Computed values

Tc2BaCs3O8 [P-3m1] by DFT (r2SCAN) => Dsw 61 meV Å², exchange stiffness parameter 0.24 pJ/m
Ag2LaF6 [C2/m] by DFT (r2SCAN) => Dsw 226 meV Å², exchange stiffness parameter 0.68 pJ/m
ZrRh2Ba3O9 [P6_3/mmc] by DFT (r2SCAN) => Dsw 279 meV Å², exchange stiffness parameter 1.1 pJ/m
Co2Te3 [R-3c] by DFT (r2SCAN) => Dsw 730 meV Å², exchange stiffness parameter 5.4 pJ/m